Simulation summary

Formula & Symmetry & System & Functional & Electron work function [eV] \\
\hline
Y2PtIn & P4/mmm & (110) surface, 7.5 Å film & rMS-RPBEl & 3.33 \\